Calculated properties

Mg2ZnS3 [Cmc2_1] was studied in r2SCAN, where its calculated energy band gap equals 3.7 eV.

BaMn2O(PO4)2 [Pnma] was studied in r2SCAN+U, where its ΔHf equals -2.6 eV/atom.

CaPt3B [P4mm] was studied in r2SCAN, where its compression modulus equals 171 GPa.

Within HSE06, CuZn2InSe4 [I-42m] is found to have a lattice contribution to the thermal conductivity at 300 K, maximum over all directions (Boltzmann transport, HSE06) of 8.06 W/m·K and an increase in lattice thermal conductivity on isotopic purification at 300 K (HSE06) of 1.26 %.

Within perturbation theory (r2SCAN), TlIn5S6 [P21/m] is found to have a high-frequency dielectric constant ε∞ used in the AMSET calculation of 7.6.

CuAu-ordered Ga2AsP was studied in r2SCAN, where its net magnetization equals 0.0 μB/atom.

Ti2WGa [Fm-3m] was studied in r2SCAN, with independent particles, where its k (film, λ = 193 nm) equals 2.20, its film n at 193 nm equals 1.38 and its thickness needed to block 193 nm light to OD 3 equals 50 nm.

1T-SiS2 [P-3m1] was studied in r2SCAN, where its elastic shear modulus equals 25 GPa and its E-modulus equals 60 GPa.

low-temperature La2WO6 was studied in r2SCAN, where its piezoelectric d coefficient for hydrostatic loading equals 0.0 pC/N and its largest shear piezoelectric strain constant equals 10.6 pC/N.

Within r2SCAN+rVV10, Ta2Te9 [P-1] is found to have an elastic shear modulus of 10 GPa and an E-modulus of 27 GPa.

AlSbO4 (aluminum antimonate) [Cmmm] was studied in r2SCAN, where its ΔHf equals -2.3 eV/atom.

MnGeO3 (manganese metagermanate) [C2/c] was studied in r2SCAN+U, where its compression modulus equals 116 GPa.

Ti2ZnAl [P4/mmm] was studied in r2SCAN, where its cell volume per atom equals 16 Å³/atom.

Within r2SCAN, Ba5Nb3O13 [P6_3/m] is found to have an elastic shear modulus of 23 GPa and an E-modulus of 61 GPa.

AuTa3O8 [Ibam] was studied in r2SCAN, where its calculated density equals 10.78 g/cc, its energy above the lowest-energy combination of other phases equals 135 meV per atom and its cohesive energy equals 6.75 eV/atom.

CrVMoO7 [P-1] was studied in Boltzmann equation in r2SCAN+U (remark: without scattering by spins), where its κL,max/κL,min at 300 K from the r²SCAN+U phonon BTE equals 1.51, its κ_lat along the lowest-conductivity axis (T = 300 K, BTE, r²SCAN+U) equals 2.06 W/m·K and its average κ_lat (r2SCAN+U, 300 K) equals 2.48 W/m·K.